Calculated properties

compound, case, functional, remark, result
aqueous cleavage of the Ge-Ge bond of Ge(GeH3)(OH)2-GeH3 (a cluster model of germanium) by two HF, "associative reaction path, 1 M etchant as a preformed complex, 3 added explicit waters", ωB97M-V/SMD//B3LYP-D4, this method missed its lab check, complexation free energy at 25 °C (reactant complex minus separated reactants) 16.4 kJ mol⁻¹; ΔG of the product complex vs. separated reactants (25 °C) -3.2 kJ mol⁻¹
gaseous Ge(OH)(acac), name: (acetylacetonato)(hydroxo)germanium, binary-encounter-Bethe (BEB) theory on G0W0 levels//ωB97X-D3(BJ), not checked against measurements, electron impact energy at maximum σ_ion 78 eV
amorphous indium gallium zinc oxide with an atomic ratio of In:Ga:Zn = 1:3:2, "Ga atom (bonded to 4 O; 2.86 Å from the defect) at an O vacancy holding one H (charge +1; as H on metal; the missing O was bonded to 2 Ga and 1 Zn; nearest metals Ga at 1.8 Å, Ga at 1.9 Å, Zn at 2.2 Å, Ga at 2.9 Å and Zn at 3.4 Å)", HSE06 on r²SCAN geometries, such values missed their lab check; a learned potential made the glass, ⁷¹Ga quadrupole coupling constant (C_Q) 25.2 MHz
rutile TiO2, "mercury substitutional on titanium (Hg_{Ti}), M_tot = 1 μ_B at q = +1, M_tot = 0 μ_B at q = 0", r²SCAN + one-dimensional multiphonon theory with HSE06 coupling, "one charge is never the lowest (negative U); depends on the cell's size; other routes probably dominate; such values missed their lab check badly, and real capture can be far faster", "direct multiphonon electron capture cross-section at 300 K, charge state +1 3.4e-18 cm²"
Y diffusion along the Σ5(210)[001] STGB in fcc Rh, -, DFT-PBEsol, the same calculation in r2SCAN missed its lab check, segregation energy referenced to the solute's lowest-energy site in bulk Rh (negative values favor segregation) -2.07 eV
a-HfO2, "reaction Hf-O + H2S → Hf-SH + H-O of one molecule with one Hf-O bond, on average for 3 bonds taken as representative", r²SCAN on r²SCAN+rVV10 geometries, the same calculation in r2SCAN+rVV10 missed its lab check on reaction energies; a learned potential made the glass; the search is unsure in glasses with a metal; many such bonds gave no path; at some sites the attacked bond doesn't fully break; at some sites it includes a lasting rearrangement of the glass, "net reaction energy E_rxn (reference: molecule in vacuum and empty glass matrix, negative values favorable) 3.46 eV"
cubic diamond (C), "magnesium–silicon defect pair (Mg_{C}–Si_{C}), charge +1, spin 1/2, about Cs symmetry, nucleus: C with 4 C at 1.48 to 1.57 Å, 1.48 Å from the atom with the most spin, mean of 2 alike", hybrid DFT (HSE06), probably depends on the cell's size, carbon-13 contact hyperfine coupling -9.68 MHz; anisotropic ¹³C HFC A_aniso (A∥ = A_iso + 2A_aniso) 2.91 MHz; Voronoi atomic spin population ρ 0.012 electrons; N_s↑ − N_s↓ in the atom's PAW sphere -0.001 electrons; spin-up minus spin-down p occupation in the atom's PAW sphere 0.006 electrons
alpha-Ge, "bismuth-vacancy complex (Bi_{Ge}–Vac_{Ge}), at the measured lattice, charge 0, spin 1/2, about Cs symmetry, nucleus: Ge with 4 Ge at 2.45 to 2.48 Å, 2.48 Å from the atom with the most spin, mean of 2 alike", hybrid DFT (HSE06), probably depends on the cell's size; sensitive to the k-mesh, Voronoi atomic spin population ρ 0.046 electrons; N_s↑ − N_s↓ in the atom's PAW sphere 0.002 electrons; spin-up minus spin-down p occupation in the atom's PAW sphere 0.023 electrons; integrated d spin density inside the atomic PAW sphere 0.002 electrons
NbF3I2 + HI → NbF2I3 + HF (gas-phase protonolysis), -, transition-state theory with Eckart tunneling on ωB97M-V//ωB97X-D3(BJ), this method missed its lab check on rates, "log₁₀ reaction probability per collision (100 °C, high-pressure limit) -10.7; log₁₀ reaction probability per collision (200 °C, high-pressure limit) -9.4; log₁₀ reaction probability per collision (300 °C, high-pressure limit) -8.5; log₁₀ reaction probability per collision (400 °C, high-pressure limit) -7.9"
clean β-Ga2O3(010) slab, "surface Ga atom (bonded to 3 O, and to N of the adsorbate; 0.1 Å below the adsorbate-free surface's top heavy atom) beside the adsorbed product of the step NH3 → NH2* + H* (NH3 dissociates at a bond to H), at a coverage of 0.73/nm²", PBEsol ΔSCF on r²SCAN+rVV10 geometries, "its lab check passed, but had no case like this; the surface is metastable, as it has a lower form; its calibration, in a metal, may not carry over; the product may have lower forms", "Ga 2p3/2 binding energy (referenced to the vacuum level of the adsorbate-free surface, calibrated to one measured line) 1123.65 eV"
H interstitial near the amorphous La2O3/amorphous HfO2 interface, "2.6 Å from interface 1 in a-HfO2, bonded to 1 O for q = +1 and to 1 Hf + 2 La for q = -1", TASK, one site in one model; shallow levels aren't counted; its depth differs with its charge, most stable defect charge state with the Fermi energy at the amorphous La2O3 valence-band edge 1 e; stable charge q with the Fermi energy at the amorphous La2O3 conduction-band edge -1 e
an extra Ni atom in amorphous SiO2 of low density, "charge 0, mean over cells", DFT (r2SCAN), the glass is a bond-switching model, atoms-in-molecules charge of Ni in the pre-migration state 0.12 e; net spin moment at the start of migration 0.0 Bohr magnetons; first-neighbor distance of Ni at the starting point of the migration path 1.75 Å; network deformation energy of the glass in the initial configuration of the diffusion hop 4.56 eV